Calculated properties

1. the gas-phase reaction SiCl3(CH2CH2CH3) + cyclo[OSiH2OSiH2] → SiCl2(CH2CH2CH3)(OSiH2OSiH2Cl), second reactant: a molecular model of a siloxane ring of two Si; surface modeled: silica: PBE0-D3(BJ)//ωB97X-D3(BJ) (remark: not checked against measurements) enthalpy of reaction at 298 K -156.6 kJ mol⁻¹
2. the gas-phase reaction CH3NCHC(CH2)OH → CH2CCHNCH2 + H2O: ωB97M(2)//PBE0-D3(BJ) (remark: not checked against measurements) reaction enthalpy at 298 K 153.9 kJ mol⁻¹
3. gas-phase ligand exchange MoO2(acac)2 + AlH3 → MoH(O)2(acac) + AlH2(acac), acac: acetylacetonate: PW6B95-D3(BJ)//ωB97X-D3(BJ) (remark: not checked against measurements) enthalpy of reaction at 298 K -145.2 kJ mol⁻¹
4. gas-phase reaction Sc(N(CH3)2)3 → Sc(N(CH3)2)2(CH3N) + CH3: PBE0-D3(BJ) (remark: not checked against measurements) reaction enthalpy at 298 K 328.1 kJ mol⁻¹, entropy of reaction at 298 K and 1 bar 188 J/(mol K)